Relaxed structures from a DFT study of In on Hf's site near the interface of amorphous HfO2 on amorphous InGaZnO4

They can include metastable forms and reference structures, such as a clean host or a free molecule. Learned potentials proposed many of the starting structures, and made any amorphous part.

A periodic cell (Ga40Hf79In41O320Zn40, charge +1), relaxed in HSE06:
520
Lattice="11 11 0 -11 11 0 0 0 26.3517" pbc="T T T"
O 7.899 12.061 0.048
O -4.941 8.418 0.127
O 6.063 8.403 0.107
O -3.079 12.117 0.062
In -9.283 9.313 0.245
In 1.722 9.305 0.261
O 4.385 5.716 0.399
O 4.366 16.715 0.441
O -5.793 11.094 0.478
O 5.191 11.08 0.473
O 3.445 8.271 0.644
Ga 0.847 4.32 0.723
O -7.566 8.281 0.661
Ga 0.808 15.334 0.681
O -0.679 16.598 0.798
In -1.439 2.113 0.916
O -0.627 5.583 0.865
In -1.375 13.082 0.948
Zn -5.782 13.036 1.019
Zn 5.221 13.018 1.005
O 0.207 7.948 1.134
O 0.174 18.95 1.096
O -3.323 9.816 1.511
O 7.688 9.785 1.485
Zn -4.036 7.464 1.592
Zn 6.958 7.478 1.595
O -3.819 5.41 1.7
O -3.821 16.413 1.651
In -6.149 9.566 1.812
In 4.835 9.558 1.807
In -1.299 9.511 1.88
O -10.26 10.277 1.858
O 0.739 10.28 1.867
In -9.121 12.029 1.92
In 1.882 12.022 1.917
O 0.717 13.812 1.95
O 1.8 16.362 1.943
In -1.295 20.498 1.865
O 0.75 2.828 1.99
O 1.845 5.36 1.972
Zn 7.268 11.583 2.05
Zn -3.729 11.617 2.065
Ga -1.999 5.503 2.221
In 3.643 6.591 2.162
O -7.367 13.147 2.214
O 3.63 13.147 2.195
Ga -2.008 16.503 2.19
In 3.626 17.604 2.191
O -2.226 7.445 2.305
O -2.242 18.435 2.317
O -4.41 13.421 2.399
O 6.594 13.403 2.377
Ga 0.67 6.761 2.484
Ga 0.645 17.775 2.455
O -1.766 3.665 2.642
O -1.771 14.669 2.629
O -1.749 11.876 2.699
O 9.243 11.885 2.677
O -5.655 7.745 2.776
O 5.34 7.742 2.773
O -7.79 10.44 2.814
O 3.207 10.438 2.818
Zn 2.958 3.781 2.913
Zn 2.94 14.788 2.864
Zn -4.797 15.226 2.927
Zn 6.192 15.202 2.931
O 2.008 7.824 3.109
O 1.983 18.824 3.097
O -5.142 10.839 3.397
O 5.859 10.828 3.387
O 4.504 4.91 3.464
O 4.488 15.89 3.45
O -0.533 5.924 3.627
Ga -9.353 9.615 3.569
Ga 1.642 9.609 3.579
O -0.546 16.922 3.597
Zn -6.756 11.929 3.712
Zn 4.245 11.927 3.7
In 0.099 3.839 3.794
Zn 8.149 13.437 3.835
In 0.093 14.845 3.774
O -0.702 9.278 3.934
Zn -2.843 13.453 3.858
O -0.725 20.279 3.925
O -9.781 11.594 4.094
O 1.222 11.599 4.101
O -3.341 5.993 4.531
In -1.893 7.593 4.523
O 1.984 15.019 4.549
O -3.363 16.974 4.538
In -1.913 18.585 4.514
O 1.989 4.018 4.588
In -0.805 11.357 4.608
In 10.188 11.357 4.593
In -5.213 7.192 4.74
In 5.769 7.167 4.739
Ga -4.157 10.38 4.851
Ga 6.833 10.367 4.85
O 3.677 17.846 4.941
O 3.669 6.838 4.978
O -3.72 8.648 4.979
O 7.258 8.631 4.981
O 6.776 14.281 5.022
O -4.218 14.268 5.052
O -0.778 2.629 5.2
O 8.171 11.657 5.239
O -0.791 13.639 5.187
O -2.819 11.66 5.253
O -8.939 9.428 5.42
O 2.061 9.431 5.433
O -7.258 12.697 5.402
O 3.746 12.693 5.389
In 3.625 15.844 5.518
In 3.615 4.844 5.566
Ga -3.744 4.82 5.889
Ga -3.753 15.81 5.912
Ga -7.995 8.026 6.129
In -8.983 11.614 6.087
In 2.024 11.613 6.09
Zn -5.565 13.152 6.078
Zn 5.436 13.155 6.057
Ga 2.995 8.027 6.152
O -5.366 5.622 6.294
O -5.023 11.09 6.33
O 5.974 11.082 6.33
O -5.378 16.605 6.317
O -1.089 18.49 6.449
O -1.086 7.494 6.464
O -0.035 10.737 6.504
O -0.038 21.737 6.491
O -6.248 8.483 6.713
O 4.738 8.484 6.738
Zn 0.375 8.789 6.774
Zn 0.378 19.786 6.751
Ga -0.359 3.045 6.947
Ga -0.365 14.041 6.935
Ga -3.264 11.972 7.098
Ga 7.737 11.975 7.086
O 0.067 4.758 7.444
O -2.675 4.897 7.393
O 1.808 7.433 7.401
O 0.063 15.757 7.418
O -2.682 15.895 7.417
O 1.813 18.427 7.37
Ga -6.126 10.15 7.473
Ga 4.871 10.153 7.481
O 3.291 15.5 7.532
O 1.002 1.913 7.61
O 3.28 4.515 7.587
Ga -1.241 6.089 7.59
O 1.002 12.919 7.596
Ga -1.243 17.086 7.576
Zn -5.436 6.977 7.713
Zn 5.536 6.97 7.722
O -7.87 10.709 7.696
O 3.13 10.719 7.712
O -4.523 13.245 7.72
O 6.469 13.246 7.699
O -1.808 2.168 7.762
O -1.802 13.168 7.772
Zn 1.734 5.615 8.109
O -2.547 10.592 8.084
O 8.454 10.598 8.074
Zn 1.741 16.604 8.054
In -0.611 11.38 8.437
In 10.395 11.382 8.427
O -3.82 7.294 8.698
O 7.171 7.304 8.677
O 0.59 9.538 8.849
O 0.594 20.535 8.83
In -3.199 3.463 8.916
In -3.191 14.452 8.946
O -5.255 10.415 9.038
O 5.743 10.42 9.049
Zn 2.035 2.264 9.171
Zn 2.017 13.26 9.166
Ga 4.209 15.547 9.211
O 4.494 17.446 9.226
Ga 4.19 4.538 9.282
O 4.508 6.437 9.27
O -0.758 6.669 9.334
In -3.455 9.204 9.278
In 7.555 9.206 9.264
Ga -8.631 10.008 9.254
Ga 2.369 10.001 9.265
O -0.752 17.667 9.316
Zn 5.496 12.407 9.448
Zn -5.493 12.389 9.465
O -7.059 13.69 9.564
O 3.919 13.711 9.565
O -7.376 8.917 10.014
O 3.63 8.908 10.016
O -4.886 15.488 10.045
O 6.093 15.493 9.972
O 2.413 5.396 10.138
Ga -0.109 8.329 10.074
O 2.389 16.399 10.068
Ga -0.107 19.329 10.055
O -8.846 11.477 10.279
O 2.149 11.479 10.284
O -3.821 12.964 10.305
O 7.174 12.972 10.278
O -0.899 0.923 10.385
O -0.904 11.904 10.398
In -4.693 6.605 10.543
In 6.319 6.614 10.521
Ga 3.144 18.143 10.509
O -2.006 3.971 10.601
Ga 3.159 7.14 10.563
O -1.738 9.012 10.6
O -1.98 14.96 10.635
O -1.726 20.031 10.585
Ga -1.392 5.695 10.785
Ga -1.362 16.683 10.765
O 1.326 13.764 10.949
O 1.378 2.761 10.965
O 1.391 7.893 11.066
O -4.533 8.77 11.088
O 6.486 8.782 11.085
Ga -6.098 9.835 11.125
Ga 4.919 9.858 11.095
O 1.383 18.898 11.06
O -5.972 11.661 11.306
O 5.026 11.688 11.291
In -2.656 11.696 11.389
In 8.341 11.702 11.359
O -2.847 6.433 11.613
Zn -10.351 11.634 11.554
Zn 0.64 11.598 11.56
In -7.612 12.848 11.586
In 3.373 12.86 11.572
Ga 1.679 15.437 11.568
O -2.819 17.461 11.558
Ga 1.716 4.414 11.664
Zn -4.187 14.377 11.721
Zn 6.77 14.375 11.682
O -6.493 6.725 11.829
O -0.012 5.205 11.898
O 4.568 6.728 11.891
O 0.012 16.242 11.904
O 3.515 3.92 12.18
O 3.379 14.928 12.239
In -1.137 3.263 12.463
In -2.426 8.456 12.536
O 0.269 9.933 12.54
In -1.082 14.257 12.514
In -2.421 19.486 12.529
O 0.301 20.979 12.568
O -6.758 9.424 12.817
O 4.256 9.419 12.773
Ga 4.488 5.223 12.922
Ga 1.053 8.322 12.947
O -3.026 13.201 12.903
O 7.937 13.198 12.877
Ga 4.421 16.245 12.876
Ga 1.049 19.35 12.943
O -2.946 10.521 13.015
O 8.094 10.53 12.998
O 6.135 15.535 13.12
O -0.241 1.58 13.188
O -0.204 12.55 13.216
O -4.768 15.556 13.231
O -0.615 7.488 13.34
O -8.358 12.042 13.341
O 2.678 11.999 13.318
O -0.627 18.523 13.315
O 2.014 6.692 13.436
Zn 5.525 8.233 13.464
Zn -3.223 16.828 13.492
O 1.978 17.729 13.47
O 1.162 3.932 13.594
Zn -5.445 8.325 13.553
Zn -3.282 5.794 13.694
O 0.996 14.893 13.672
O -3.762 7.643 13.84
O 7.238 7.611 13.823
O -1.701 15.697 13.942
O -1.624 4.625 13.981
Zn -0.698 10.702 13.965
Zn 10.28 10.736 13.958
Hf 0.211 5.742 14.117
Zn 3.292 10.305 14.146
Hf 0.208 16.775 14.139
Zn -7.698 10.365 14.184
Hf 1.405 2.131 14.469
Hf 1.477 13.103 14.462
Hf -3.56 11.995 14.63
Hf 7.434 12.014 14.605
O 4.278 5.524 14.747
O 1.856 8.849 14.725
O 4.252 16.58 14.698
O 1.861 19.895 14.748
O -5.299 13.291 15.032
O 5.697 13.286 15.058
Hf 2.98 7.149 15.259
O 4.709 8.225 15.296
Hf 2.986 18.179 15.274
O -6.294 8.263 15.36
O -2.031 10.912 15.386
O 8.962 10.911 15.388
Hf 5.616 15.254 15.4
O 0.659 11.227 15.457
O -10.353 11.331 15.533
Hf -5.333 15.243 15.472
O -3.694 5.184 15.641
O -4.889 10.871 15.732
O 6.098 10.88 15.7
O -2.505 13.395 15.74
O 8.441 13.377 15.71
O 1.629 5.702 15.813
O 3.006 13.699 15.777
O 1.646 16.679 15.828
O 0.077 2.804 15.945
O -0.818 6.034 15.896
O -8.198 13.604 15.872
O -0.821 17.149 15.888
O 3.39 10.745 16.052
O -7.622 10.801 16.094
O 0.382 13.594 16.099
In -1.865 15.356 16.103
Hf -1.842 4.298 16.178
O -3.812 16.227 16.342
Hf 4.531 12.301 16.504
Hf -6.476 12.382 16.543
Hf -1.017 1.184 16.58
Hf -0.98 12.164 16.575
Hf 5.778 9.134 16.738
Hf 1.294 9.731 16.713
Hf -9.662 9.764 16.709
Hf -5.176 9.104 16.808
O 7.478 8.203 16.949
O -3.513 8.08 16.953
O 2.4 7.892 17.136
O -0.213 8.269 17.137
O 2.393 18.875 17.139
O -0.185 19.326 17.144
O -6.044 14.851 17.202
O 5.341 15.286 17.34
Hf 0.577 6.414 17.425
Hf 1.815 14.41 17.417
Hf 0.569 17.444 17.414
Hf 1.738 3.338 17.511
O -0.18 15.369 17.512
O -0.131 4.371 17.633
O -0.508 10.624 17.82
O -2.707 4.681 17.941
O -5.925 7.426 17.921
O 5.057 7.469 17.889
O 10.436 10.647 17.867
O 5.826 12.501 18.047
Hf -1.975 8.764 18.143
O -5.176 12.433 18.081
Hf -1.947 19.855 18.118
Hf -4.276 6.146 18.175
O 3.41 13.246 18.225
Hf -4.31 17.29 18.152
O -1.706 2.051 18.293
O 2.221 10.348 18.342
O -1.624 12.943 18.327
O -7.625 13.172 18.316
O -8.77 10.258 18.378
O 5.093 9.96 18.521
O 2.064 16.159 18.528
O 2.07 5.162 18.55
O -5.896 9.907 18.586
O -3.049 10.411 18.585
O 7.973 10.485 18.619
O 0.941 2.022 18.726
O -2.764 15.592 18.719
O 0.985 13.313 18.876
Hf -7.458 8.509 19.03
Hf 3.506 8.56 19.013
O -2.896 7.22 19.224
Hf -5.852 14.164 19.173
Hf 5.195 14.226 19.161
O -2.869 18.241 19.152
Hf -1.18 3.836 19.291
O -0.44 6.151 19.318
Hf -0.847 14.632 19.276
O -0.37 17.066 19.298
O -5.322 16.27 19.523
Hf 9.635 11.534 19.649
O -5.184 5.298 19.704
O 1.638 7.815 19.687
Hf -1.359 11.382 19.672
Hf -8.495 11.832 19.714
Hf 2.533 11.895 19.709
O 1.673 18.77 19.709
Hf -4.708 11.252 19.785
Hf 6.299 11.281 19.764
O -1.033 9.027 19.972
O -1.016 19.792 19.981
O -2.486 15.765 20.127
O -4.197 13.51 20.198
O 6.809 13.511 20.181
Hf 1.358 5.804 20.363
O -6.465 12.277 20.406
O 4.523 12.3 20.368
Hf 1.417 16.789 20.378
O -2.41 4.8 20.514
O 4.237 7.608 20.621
O -8.027 9.929 20.64
O 2.988 9.957 20.608
O -10.539 11.171 20.615
O 0.519 11.199 20.606
O 0.398 4.082 20.741
O -6.737 7.603 20.673
O -1.348 2.283 20.776
O -1.297 13.202 20.777
O -6.903 14.817 20.786
O 4.135 14.841 20.791
Hf -1.677 17.75 20.809
Hf -1.759 6.677 20.926
O 0.409 15.092 20.862
O -2.913 11.179 20.961
O 8.109 11.205 20.964
Hf 0.78 9.148 21.05
Hf 0.789 20.128 21.051
O 5.994 9.915 21.419
O -8.754 12.994 21.426
O 2.266 12.994 21.446
Hf 4.621 5.703 21.53
O -5.015 9.915 21.477
Hf 4.687 16.722 21.6
Hf -3.439 3.531 21.748
O 0.146 7.052 21.745
Hf -3.404 14.519 21.732
O 0.177 18.025 21.74
O -3.021 18.809 21.849
Hf 0.36 2.285 21.889
O -3.082 7.823 21.89
Hf 0.375 13.215 21.929
O 2.528 5.942 21.972
O 2.573 16.94 21.99
O -4.51 16.202 22.137
Hf 4.184 9.23 22.237
O -4.481 5.196 22.292
Hf -6.819 9.225 22.267
Hf -6.878 13.335 22.324
Hf 4.124 13.344 22.338
Hf -3.109 9.769 22.418
Hf 7.907 9.774 22.39
O -2.059 16.339 22.499
O 2.081 8.695 22.594
O -0.921 9.562 22.579
O 2.073 19.694 22.611
O -0.918 20.544 22.56
O -2.051 5.603 22.85
O 4.048 11.227 22.84
O -6.958 11.235 22.858
O 6.169 13.436 22.883
O -4.787 13.485 22.872
O 5.09 7.357 23.025
O -5.911 7.38 23.097
O 4.152 4.287 23.193
O -2.203 13.775 23.22
O 4.151 15.284 23.223
O -2.275 2.874 23.276
O 0.572 0.833 23.45
Hf 1.529 6.971 23.447
Hf -3.809 17.697 23.439
Hf 1.561 17.954 23.442
O 0.407 3.408 23.541
O 0.609 11.794 23.477
Hf -3.754 6.711 23.572
O 0.453 14.373 23.555
O -2.487 11.081 24.049
O 8.504 11.073 24.015
O 7.18 8.745 24.066
O -3.761 8.758 24.133
O -7.746 13.124 24.306
O 3.263 13.106 24.319
Hf -1.325 15.415 24.259
Hf -1.324 4.424 24.365
Hf -0.592 10.39 24.395
Hf 10.396 10.403 24.366
O -7.018 9.273 24.504
O 3.999 9.253 24.467
O 0.113 16.992 24.525
O 0.099 6.021 24.59
O -4.872 11.337 24.582
O 6.119 11.324 24.583
Hf -3.632 12.986 24.55
Hf 7.305 13.008 24.59
O 2.963 6.349 24.678
O 2.965 17.342 24.71
O -5.107 5.854 24.904
O 0.627 8.621 24.901
Hf -6.867 11.248 24.88
Hf 4.127 11.225 24.868
O -5.086 16.867 24.852
O -2.41 17.34 24.934
O 0.627 19.611 24.889
Hf 1.187 2.045 25.005
Hf 1.199 13.05 25.018
Hf 3.95 4.35 25.154
O -2.492 6.349 25.238
Hf 3.97 15.358 25.184
Hf -6.409 7.43 25.322
Hf 4.605 7.42 25.289
O -2.865 14.71 25.416
O -2.8 3.632 25.586
Hf -3.716 10.038 25.792
Hf 7.279 10.008 25.756
O -5.499 14.102 25.773
O 5.541 14.085 25.753
Hf -0.834 18.258 25.783
O -1.717 20.19 25.831
O -0.197 0.76 25.925
O -0.29 3.299 25.938
Hf -0.837 7.263 25.867
O -1.69 9.228 25.9
O -0.177 11.768 25.944
O -0.339 14.312 25.903
O 2.217 3.696 25.991
O 2.214 14.696 25.998
O 2.393 11.347 26.126
O -8.618 11.372 26.121
Zn -4.268 15.763 26.241
Zn -4.199 4.797 26.266
